Calculated properties

| Formula | Space group | System | Method | Remark | Be dopant offset from the lattice site at q = +2 [Å] |
|---|---|---|---|---|---|
| rutile SnO2 | P42/mnm | Be on Sn's site | r²SCAN | this charge state isn't settled | 0.89 |